r²SCAN+rVV10 predicts that C16H17ClN2O3 (P-1) has an electron m* (∥ a) of 1.8 m_e and an electron effective mass m* along a direction tilted 2° from the reciprocal axis b* of 8.2 m_e.
r²SCAN shifted to the HSE06 gap gives YbH2 (Pnma) a refractive index in the long-wavelength limit of 2.83, a high-frequency dielectric constant of 8.01, an index of refraction n for 589 nm light of 3.97, a Δn (long-wavelength limit) of 0.080, a birefringence (λ = 589 nm) of 0.270 and a direct-transition absorption onset at α = 1 × 10⁴ cm⁻¹ of 1.93 eV.
r²SCAN+rVV10 gives monoclinic C4H6O6Zn (P21/c, monoclinic) an electron m* (∥ a) of 0.98 m_e and a me* (⊥ ab) of 16 m_e.
r²SCAN+rVV10 predicts that Sr4LaSe5 (I4/mmm) has an imaginary part of the dielectric constant due to interband transitions at 3 eV of 0.17 and an imaginary part of the dielectric constant due to interband transitions at 5 eV of 6.2.
r²SCAN+rVV10 predicts that monoclinic Cs3RbK2Cl6 (C2/m, monoclinic) has a density-of-states mass of conduction electrons of 0.43 m_e, a NC (300 K) of 7.1e+18 cm^-3, an energy separation between the two lowest conduction bands of 1.28 eV, a valence-band hole effective mass of 6.1 m_e, a DOS effective mass m*_DOS (holes) of 9.8 m_e and an effective density of states for holes at room temperature of 7.7e+20 cm^-3.
r²SCAN predicts that orthorhombic Ba3Pd2Al9 (Immm, orthorhombic) has a G of 37.8 GPa, a Young's modulus of 92.0 GPa, a Poisson's coefficient ν of 0.22, a density of 4.32 g cm⁻³, a bulk modulus B of 51.6 GPa and an elastic anisotropy (universal index) of 0.52.
r²SCAN predicts that tetragonal BaSrMg2Ge2 (P4mm, tetragonal) has an electric field gradient Vzz at Ba of 3.34 ×10²¹ V/m², an EFG asymmetry (Ba) of 0.00, an absolute value of eQV_zz/h at the barium nucleus of 19.1 MHz, a highest nuclear quadrupole resonance frequency of barium of 9.54 MHz, an electric field gradient Vzz at Sr of 3.80 ×10²¹ V/m² and an EFG asymmetry (Sr) of 0.00.
r²SCAN+rVV10 gives orthorhombic La3SbS6 (Cmc21, orthorhombic) a hole effective mass along the c axis of 1.9 m_e, a hole effective mass along the b axis of 5.0 m_e and a hole effective mass along the a axis of 5.7 m_e.
r²SCAN predicts that TiWMn2 (Fm-3m) has a G of 134 GPa, a Young's modulus of 343 GPa, a Poisson's coefficient ν of 0.28, a density of 10.9 g cm⁻³, a bulk modulus B of 259 GPa and an elastic anisotropy (universal index) of 0.45.
r²SCAN predicts that orthorhombic U3B2C4 (Immm, orthorhombic) has a uranium 6d occupation number per atom of 2.5, a uranium 5f occupation number per atom of 2.7, a centre of gravity of the occupied U 5f states with respect to the Fermi energy of -1.24 eV, a boron 2p occupation number per atom of 2.2, a carbon 2p occupation number per atom of 2.9 and a centre of gravity of the occupied C 2p states with respect to the Fermi energy of -3.25 eV.
r²SCAN predicts that monoclinic Sc8Cu2Au (C2/m, monoclinic) has a NN Cu–Cu separation of 2.68 angstrom, a Sc–Cu nearest-neighbor distance of 2.69 angstrom and a Sc–Au nearest-neighbor distance of 2.85 angstrom.
r²SCAN+SOC gives monoclinic PbAc2MgO6 (P21/c, monoclinic) a spin-splitting energy ΔE (VB) of 0.00 meV, a VB spin-splitting coefficient α of 0.00 eV Å, a spin-splitting energy ΔE (CB) of 0.00 meV and a coefficient α of the linear-in-k spin splitting in the conduction band of 0.00 eV Å.
r²SCAN gives Fe2Rh9Cu (P4/mmm) a Fe 3d projected DOS at the Fermi level (states/eV per Fe atom) of 0.40, a Rh 4d projected DOS at the Fermi level (states/eV per Rh atom) of 1.01 and a Cu 3d projected DOS at the Fermi level (states/eV per Cu atom) of 0.35.
r²SCAN predicts that monoclinic Ca4LuO(BO3)3 (Cm, monoclinic) has a G of 45.7 GPa, a Young's modulus of 121 GPa, a Poisson's coefficient ν of 0.32, a density of 3.99 g cm⁻³, a bulk modulus B of 112 GPa and an elastic anisotropy (universal index) of 0.54.
r²SCAN+U gives monoclinic CoB2S4O16 (P21/c, monoclinic) a density-of-states mass of conduction electrons of 22 m_e, a NC (300 K) of 2.5e+21 cm^-3, an energy of the next same-spin conduction band above the lowest conduction band of 0.93 eV, a valence-band hole effective mass of 35 m_e, a DOS effective mass m*_DOS (holes) of 12 m_e and an effective density of states for holes at room temperature of 1.1e+21 cm^-3.
r²SCAN gives tetragonal Hf2CuAg3 (P4mm, tetragonal) an electric field gradient Vzz at Cu of 1.13 ×10²¹ V/m², an EFG asymmetry (Cu) of 0.00, an absolute value of eQV_zz/h at the copper nucleus of 5.99 MHz and a highest nuclear quadrupole resonance frequency of copper of 2.99 MHz.